1. OH-covered monoclinic HfO₂(1̄11) (2.3 terminal OH nm⁻², 2.3 bridging OH nm⁻²), band of the O-H stretch of OH bonded to two Hf (one mode per cell) at the reacting site after the step O-H* + RuCp2 → O-Ru(C5H5)* + CpH, 1.3 nm² per periodic cell: rev-vdW-DF2 (remark: the product may have lower forms) avg. bond length (stretching bonds) 0.975 Å
2. reaction Al(CH3CH(CH2)CH3)2(dmap)* → Al(CH3CH(CH2)CH3)(dmap)* + CH3CH(CH2)CH3* on Al/Cu-terminated η2-CuAl(001) (axes b < c < a), dmap: 1-dimethylamino-2-propoxide: harmonic transition-state theory on rev-vdW-DF2 (remark: this method missed its lab check on barriers) log10 of the forward rate constant in s⁻¹ at 200 °C 9.8, log10 of the forward rate constant in s⁻¹ at 300 °C 10.3, log10 of the forward rate constant in s⁻¹ at 400 °C 10.7, lg(k_rev/s⁻¹) at 300 °C, site-normalised, unit coverages 6.9, reactive sticking coefficient at 300 °C (log10) 0.0